Ca2Cu3ZnSi4 [P-4m2] by DFT-r2SCAN => Zn NQCC (absolute value) 5.50 MHz, highest zero-field quadrupole resonance frequency of the Zn nuclei 1.65 MHz
C8H12ClNO2 [Cc] by r2SCAN+rVV10 => Cl NQCC (absolute value) 6.30 MHz, highest zero-field quadrupole resonance frequency of the Cl nuclei 3.30 MHz
NaAl(CO3)(OH)2 [Imma] by DFT-r2SCAN => Al NQCC (absolute value) 6.25 MHz, highest zero-field quadrupole resonance frequency of the Al nuclei 1.83 MHz, hydrogen electric field gradient (Vzz) 3.41 ×10²¹ V/m², asymmetry parameter of the electric field gradient at H 0.02, H NQCC (absolute value) 0.235 MHz, highest zero-field quadrupole resonance frequency of the H nuclei 0.178 MHz
K2Sc2ZrS6 [C2/m] by r2SCAN+rVV10 => Sc NQCC (absolute value) 0.740 MHz, highest zero-field quadrupole resonance frequency of the Sc nuclei 0.152 MHz, zirconium electric field gradient (Vzz) 0.67 ×10²¹ V/m², asymmetry parameter of the electric field gradient at Zr 0.93, Zr NQCC (absolute value) 2.84 MHz, highest zero-field quadrupole resonance frequency of the Zr nuclei 0.758 MHz
Rb3AuBrCl [P21/m] by r2SCAN+rVV10 => Cl NQCC (absolute value) 1.57 MHz, highest zero-field quadrupole resonance frequency of the Cl nuclei 0.872 MHz
ZrPd4Zn2In [P4/mmm] by DFT-r2SCAN => Pd NQCC (absolute value) 115 MHz, highest zero-field quadrupole resonance frequency of the Pd nuclei 34.4 MHz, indium electric field gradient (Vzz) 2.41 ×10²¹ V/m², asymmetry parameter of the electric field gradient at In 0.00, In NQCC (absolute value) 45.0 MHz, highest zero-field quadrupole resonance frequency of the In nuclei 7.49 MHz
ZnNiRhO4 [Imma] by r2SCAN+U => Ni NQCC (absolute value) 5.85 MHz, highest zero-field quadrupole resonance frequency of the Ni nuclei 3.03 MHz, rhodium electric field gradient (Vzz) -6.61 ×10²¹ V/m², asymmetry parameter of the electric field gradient at Rh 0.26
CaAg3Zn [I4mm] by DFT-r2SCAN => Zn NQCC (absolute value) 11.0 MHz, highest zero-field quadrupole resonance frequency of the Zn nuclei 3.31 MHz
BaCaIn2I6 [R3] by r2SCAN+rVV10 => Ca NQCC (absolute value) 0.160 MHz, highest zero-field quadrupole resonance frequency of the Ca nuclei 0.034 MHz
GaZrBr7 [Pc] by r2SCAN+rVV10 => Zr NQCC (absolute value) 20.9 MHz, highest zero-field quadrupole resonance frequency of the Zr nuclei 6.01 MHz
Ta2NiAl3 [R-3m] by DFT-r2SCAN => Ni NQCC (absolute value) 0.188 MHz, highest zero-field quadrupole resonance frequency of the Ni nuclei 0.094 MHz, aluminum electric field gradient (Vzz) -0.96 ×10²¹ V/m², asymmetry parameter of the electric field gradient at Al 0.06, Al NQCC (absolute value) 3.40 MHz, highest zero-field quadrupole resonance frequency of the Al nuclei 1.02 MHz
LiUVO6 [P-1] by DFT-r2SCAN => V NQCC (absolute value) 2.70 MHz, highest zero-field quadrupole resonance frequency of the V nuclei 0.572 MHz
Mn3Ni2Si [Fd-3m] by DFT-r2SCAN => Ni NQCC (absolute value) 11.1 MHz, highest zero-field quadrupole resonance frequency of the Ni nuclei 5.54 MHz, silicon electric field gradient (Vzz) -3.61 ×10²¹ V/m², asymmetry parameter of the electric field gradient at Si 0.21
Sc2Mg3Zr2 [Cmmm] by DFT-r2SCAN => Zr NQCC (absolute value) 16.4 MHz, highest zero-field quadrupole resonance frequency of the Zr nuclei 4.77 MHz
CsScGeSe3 [P21/m] by r2SCAN+rVV10 => Sc NQCC (absolute value) 1.21 MHz, highest zero-field quadrupole resonance frequency of the Sc nuclei 0.238 MHz, germanium electric field gradient (Vzz) -8.18 ×10²¹ V/m², asymmetry parameter of the electric field gradient at Ge 0.33, Ge NQCC (absolute value) 38.8 MHz, highest zero-field quadrupole resonance frequency of the Ge nuclei 6.40 MHz
KNiPO4 [Pna21] by r2SCAN+U => Ni NQCC (absolute value) 22.8 MHz, highest zero-field quadrupole resonance frequency of the Ni nuclei 11.7 MHz, phosphorus electric field gradient (Vzz) 2.00 ×10²¹ V/m², asymmetry parameter of the electric field gradient at P 0.33
CuSbOS [P4/nmm] by DFT-r2SCAN => Sb NQCC (absolute value) 105 MHz, highest zero-field quadrupole resonance frequency of the Sb nuclei 31.5 MHz, oxygen electric field gradient (Vzz) 0.019 ×10²¹ V/m², asymmetry parameter of the electric field gradient at O 0.00, O NQCC (absolute value) 0.012 MHz, highest zero-field quadrupole resonance frequency of the O nuclei 0.004 MHz
MnGaAlSe4 [I-4] by r2SCAN+rVV10 => Ga NQCC (absolute value) 2.21 MHz, highest zero-field quadrupole resonance frequency of the Ga nuclei 1.11 MHz, aluminum electric field gradient (Vzz) 0.35 ×10²¹ V/m², asymmetry parameter of the electric field gradient at Al 0.00, Al NQCC (absolute value) 1.23 MHz, highest zero-field quadrupole resonance frequency of the Al nuclei 0.370 MHz
CaMgAu2Ga2 [P-3m1] by DFT-r2SCAN => Mg NQCC (absolute value) 2.63 MHz, highest zero-field quadrupole resonance frequency of the Mg nuclei 0.788 MHz, gallium electric field gradient (Vzz) 10.1 ×10²¹ V/m², asymmetry parameter of the electric field gradient at Ga 0.00, Ga NQCC (absolute value) 41.7 MHz, highest zero-field quadrupole resonance frequency of the Ga nuclei 20.8 MHz
C5H5ClCuN3O2 [P21/c] by r2SCAN+rVV10 => Cl NQCC (absolute value) 11.2 MHz, highest zero-field quadrupole resonance frequency of the Cl nuclei 6.29 MHz
BaAu2BiP [P21/m] by r2SCAN+rVV10 => Bi NQCC (absolute value) 665 MHz, highest zero-field quadrupole resonance frequency of the Bi nuclei 110 MHz, phosphorus electric field gradient (Vzz) -3.58 ×10²¹ V/m², asymmetry parameter of the electric field gradient at P 0.20
BaLa8Co4 [I4/m] by DFT-r2SCAN => Co NQCC (absolute value) 33.0 MHz, highest zero-field quadrupole resonance frequency of the Co nuclei 7.06 MHz
La2CrN3 [Immm] by DFT-r2SCAN => Cr NQCC (absolute value) 36.7 MHz, highest zero-field quadrupole resonance frequency of the Cr nuclei 19.1 MHz
Sr3Cr2HfO9 [C2] by r2SCAN+U => Hf NQCC (absolute value) 322 MHz, highest zero-field quadrupole resonance frequency of the Hf nuclei 61.9 MHz
LaMn2CmO6 [Pmc21] by r2SCAN+U => Mn NQCC (absolute value) 6.01 MHz, highest zero-field quadrupole resonance frequency of the Mn nuclei 1.78 MHz
TaMoO4 [Cmmm] by r2SCAN+U => Mo NQCC (absolute value) 2.60 MHz, highest zero-field quadrupole resonance frequency of the Mo nuclei 0.778 MHz
Na3CoMn3S8 [R-3m] by DFT-r2SCAN => Co NQCC (absolute value) 4.78 MHz, highest zero-field quadrupole resonance frequency of the Co nuclei 1.02 MHz, manganese electric field gradient (Vzz) -1.32 ×10²¹ V/m², asymmetry parameter of the electric field gradient at Mn 0.77, Mn NQCC (absolute value) 10.6 MHz, highest zero-field quadrupole resonance frequency of the Mn nuclei 2.90 MHz
CaIn3 [P63/mmc] by DFT-r2SCAN => In NQCC (absolute value) 75.2 MHz, highest zero-field quadrupole resonance frequency of the In nuclei 12.5 MHz
La2Pt6Al [P-3m1] by DFT-r2SCAN => Al NQCC (absolute value) 9.07 MHz, highest zero-field quadrupole resonance frequency of the Al nuclei 2.72 MHz
CaCu2S2 [I41/amd] by DFT-r2SCAN => Cu NQCC (absolute value) 54.9 MHz, highest zero-field quadrupole resonance frequency of the Cu nuclei 27.5 MHz, sulfur electric field gradient (Vzz) -3.36 ×10²¹ V/m², asymmetry parameter of the electric field gradient at S 0.41, S NQCC (absolute value) 5.63 MHz, highest zero-field quadrupole resonance frequency of the S nuclei 2.89 MHz
RbLiUCl5 [C2/c] by r2SCAN+U => Li NQCC (absolute value) 0.026 MHz, highest zero-field quadrupole resonance frequency of the Li nuclei 0.014 MHz
La3InAl [Cmcm] by DFT-r2SCAN => Al NQCC (absolute value) 0.431 MHz, highest zero-field quadrupole resonance frequency of the Al nuclei 0.126 MHz